First-principles data

formula  space group  functional  volume [Å³ per atom]
BaCu₂InSe₃S  Cm  r2SCAN  24.6